r²SCAN+rVV10 predicts that the reaction SnH4(g) → SnH3* + H* (dissociative adsorption) at two bonded surface atoms (bare Ge and bare Ge) on Ge(110) surface with all other surface sites capped by H (surface supercell of 1.36 nm²) has a d(Sn–Ge) at the TS (bond formed) of 3.11 Å, a d(H–Ge) at the TS (bond formed) of 1.66 Å, a TS bond length of the Sn–H bond that is cleaved of 2.02 Å and a ν$_i$(TS), lower bound of 126 1/cm.

r²SCAN+rVV10 predicts that the reaction SnCl4(g) + H* → SnCl3* + HCl(g) (exchange with a surface group; the two bonds swap partners) at a surface Ge atom next to Si on Si(001)-(2×1):H (surface supercell of 2.36 nm²) has a d(Sn–Ge) at the TS (bond formed) of 2.90 Å, a d(Cl–H) at the TS (bond formed) of 1.83 Å, a TS bond length of the Sn–Cl bond that is cleaved of 2.61 Å, a TS bond length of the Ge–H bond that is cleaved of 1.75 Å and a ν$_i$(TS), lower bound of 748 1/cm.